DFT results

formula; symmetry; case; functional; result
Ir; Fm-3m; Mg randomly substituted for Ir, defect-to-lattice-site ratio 5.8:100; DFT (PBEsol); "shortest distance from Mg to the nearest Mg 2.76 Å; shortest distance from Mg to the nearest Ir 2.67 Å; shortest distance from Ir to the nearest Ir 2.65 Å"
Cu; Fm-3m; randomly placed Mg atoms on Cu sites, 12.0 per 100 lattice sites; DFT (PBEsol); "shortest distance from Mg to the nearest Mg 2.64 Å; shortest distance from Mg to the nearest Cu 2.48 Å; shortest distance from Cu to the nearest Cu 2.42 Å"